DFT results

C7H6ClNO3S [P21/c, #14]; r²SCAN+rVV10; energy separation between the two highest valence bands 0.00 eV